Computed values

## amorphous InGaZnO₄ with a low mass density of 4.75 g cm⁻³, O atom (neighbours Ga at 1.84 Å (which has 3 O), Zn at 1.92 Å (4 O), In at 2.08 Å (5 O); 2.85 Å from the defect) at an O vacancy (charge +1; the missing O was bonded to 2 In and 1 Ga; nearest metals In at 1.8 Å, Ga at 2.0 Å, Zn at 3.0 Å, In at 3.1 Å and Ga at 3.4 Å)
DFT (r2SCAN) results
remark: not checked against measurements; a learned potential made the glass; this form is never the stable one in HSE06
¹⁷O isotropic hfcc: -33.2 MHz
¹⁷O HFC tensor principal value of least magnitude: -20.9 MHz
intermediate-magnitude principal value of the ¹⁷O hyperfine tensor: -21.3 MHz
¹⁷O hyperfine coupling A_zz (largest-magnitude principal value): -57.2 MHz